DFT results

Calculations on Ga3Al2P2As3 (R3m) with DFT-PBE yield a direction-averaged hole mass m_h (harmonic mean) of 0.156 m₀. With DFT-PBE, we obtain for trigonal magnesium cadmium zinc sulfide MgCd3Zn2S6 (P3m1) a direction-averaged hole mass m_h (harmonic mean) of 0.436 m₀. Calculations on cubic lithium strontium indium phosphide LiSrIn3P4 (P-43m) with DFT-PBEsol yield a direction-averaged hole mass m_h (harmonic mean) of 0.169 m₀, a Voigt–Reuss–Hill shear modulus of 13.41 GPa, a Young's modulus E in the Hill approximation of 37.07 GPa, a second-order elastic constant C11 of 71.40 GPa and a second-order elastic constant C12 of 43.13 GPa. With MS2, we obtain for delafossite LuAgO2 (R-3m) (remark: doubtful) a direction-averaged hole mass m_h (harmonic mean) of 0.677 m₀. With DFT-PBE, we obtain for cubic LaBaAlTiO6 (F-43m) (remark: doubtful) a direction-averaged hole mass m_h (harmonic mean) of 1.091 m₀. Calculations on tetragonal ordered CdSe0.8Te0.2 (I-4m2) with DFT (r2SCAN) yield a direction-averaged hole mass m_h (harmonic mean) of 0.240 m₀. With PBE+D3(BJ), we obtain for trigonal ordered In0.25Ga0.75S (P3m1) a direction-averaged hole mass m_h (harmonic mean) of 0.377 m₀. Calculations on monoclinic magnesium cadmium zinc oxide Mg4CdZnO6 (P2/m) with DFT-PBEsol yield a direction-averaged hole mass m_h (harmonic mean) of 1.082 m₀, a Voigt–Reuss–Hill shear modulus of 86.11 GPa, a Young's modulus E in the Hill approximation of 218.9 GPa, a Voigt-Reuss-Hill Poisson ratio ν_VRH of 0.271 and a longitudinal sound speed in the polycrystalline material of 7.332 km/s. In experiments on unstrained MnTiO3 (trigonal, R-3), the ordered moment is 4.55 μB (for Mn, 4.2 K). With DFT-PBEsol, we obtain for ilmenite-type MnTiO3 (under uniaxial strain of +1% in the [0001] direction) a direction-averaged hole mass m_h (harmonic mean) of 2.224 m₀, a maximum site-projected spin moment of 4.145 μ_B, a ΔE vs. the undeformed cell of 0.530 meV atom⁻¹ and a uniaxial stress (+ tensile, − compressive) of 1.874 GPa. With DFT-PBEsol, we obtain for a sheet of indium sulfide InS (ε_yy = +1.5%, other strain components zero, y in-plane and ⊥ shortest lattice vector) (remark: doubtful) a direction-averaged hole mass m_h (harmonic mean) of 3.189 m₀. Calculations on Ba2CdB6O12 (R-3) with DFT-PBE yield a direction-averaged hole mass m_h (harmonic mean) of 2.442 m₀. Calculations on AlNbO4 (I-4m2) with DFT-PBEsol yield a direction-averaged hole mass m_h (harmonic mean) of 2.551 m₀, a Voigt–Reuss–Hill shear modulus of 66.59 GPa, a Young's modulus E in the Hill approximation of 178.4 GPa, a second-order elastic constant C11 of 363.9 GPa and a second-order elastic constant C12 of 119.9 GPa. Calculations on rhombohedral rhodium oxide Rh2O3 (R-3c) (under biaxial strain of +1% in the (10-10) plane) with revTPSS yield a direction-averaged hole mass m_h (harmonic mean) of 2.680 m₀. Calculations on orthorhombic ordered Cd0.8Hg0.2S (Imm2) (under biaxial strain of +1% in the (001) plane) with DFT (LDA) yield a direction-averaged hole mass m_h (harmonic mean) of 0.160 m₀, a ΔE vs. the undeformed cell of 0.740 meV atom⁻¹ and a mean biaxial stress (tension positive) of 0.481 GPa. With GFN1-xTB (tight binding), we obtain for tetragonal ordered Sn0.1Si0.4Ge0.5 (I-4) (under uniaxial strain of -0.8% in the [001] direction) a direction-averaged hole mass m_h (harmonic mean) of 0.169 m₀, a ΔE vs. the undeformed cell of 0.343 meV atom⁻¹ and a uniaxial stress (+ tensile, − compressive) of -0.566 GPa. With DFT-PBEsol, we obtain for orthorhombic lanthanum yttrium scandium oxide La2YScO6 (Amm2) (pressurized to 10 GPa) (remark: doubtful) a direction-averaged hole mass m_h (harmonic mean) of 1.179 m₀. With DFT-PBEsol, we obtain for monoclinic SnGe3Si2N8 (Pm) (under uniaxial strain of -0.8% in the [010] direction) (remark: doubtful) a direction-averaged hole mass m_h (harmonic mean) of 1.722 m₀. With DFT (LDA), we obtain for orthorhombic IrAsS (Pmn21) a direction-averaged hole mass m_h (harmonic mean) of 0.436 m₀. Calculations on Cu2CaSiTe4 (I-42m) with RPBE+D3 yield a direction-averaged hole mass m_h (harmonic mean) of 0.526 m₀. With LAK, we obtain for orthorhombic potassium scandium titanium oxide KScTi2O6 (Pmm2) a direction-averaged hole mass m_h (harmonic mean) of 2.212 m₀. With DFT-PBEsol, we obtain for orthorhombic GaAlPSb (Pmm2) (+2.25% shear, axes [010] and [001]) (remark: doubtful: the gap is so narrow that the bands may be inverted) a direction-averaged hole mass m_h (harmonic mean) of 0.152 m₀. With DFT-PBE, we obtain for monoclinic BiPTa2O4S4 (Cm) (remark: doubtful) a direction-averaged hole mass m_h (harmonic mean) of 3.054 m₀. Calculations on monoclinic copper aluminum chloride CuAlCl4 (P2/m) (under uniaxial strain of +1.2% in the [100] direction) with DFT (LDA) (remark: doubtful) yield a direction-averaged hole mass m_h (harmonic mean) of 4.430 m₀. Calculations on tetragonal ordered Cd0.2Zn0.8S (I-4m2) with PBE+D3 yield a direction-averaged hole mass m_h (harmonic mean) of 0.361 m₀. Calculations on trigonal cesium scandium molybdenum oxide CsScMo2O8 (P-3m1) (under uniaxial strain of +0.5% in the [1-100] direction) with DFT (r2SCAN) (remark: doubtful) yield a direction-averaged hole mass m_h (harmonic mean) of 3.518 m₀. With GFN1-xTB (tight binding), we obtain for monoclinic AlB5N6 (Cm) (under biaxial strain of +2.4% in the (001) plane) (remark: doubtful) a direction-averaged hole mass m_h (harmonic mean) of 2.163 m₀. With PBEsol+D3(BJ), we obtain for hexagonal CsBa2PI2 (P-6m2) (remark: doubtful) a direction-averaged hole mass m_h (harmonic mean) of 2.255 m₀. With DFT (LDA), we obtain for monoclinic ordered Si0.5Ge2.5N4 (Pm) (under uniaxial strain of -1% in the [010] direction) (remark: doubtful) a direction-averaged hole mass m_h (harmonic mean) of 4.375 m₀. Calculations on hexagonal zinc tin telluride ZnSnTe2 (P-6m2) with rev-vdW-DF2 (remark: doubtful: the gap is so narrow that the bands may be inverted) yield a direction-averaged hole mass m_h (harmonic mean) of 0.306 m₀. With DFT-PBEsol, we obtain for NaH6TeO6F (R3) (remark: doubtful) a direction-averaged hole mass m_h (harmonic mean) of 6.267 m₀. With GLLB-SC, we obtain for monoclinic ordered Ga1.5Al0.5O3 (Cm) (under biaxial strain of -0.5% in the (100) plane) (remark: doubtful) a direction-averaged hole mass m_h (harmonic mean) of 4.012 m₀. Calculations on trigonal magnesium cadmium zinc sulfide MgCd4ZnS6 (P3m1) (under biaxial strain of +1.2% in the (10-10) plane) with DFT-PBEsol yield a direction-averaged hole mass m_h (harmonic mean) of 0.440 m₀, a ΔE vs. the undeformed cell of 1.637 meV atom⁻¹ and a mean biaxial stress (tension positive) of 1.051 GPa.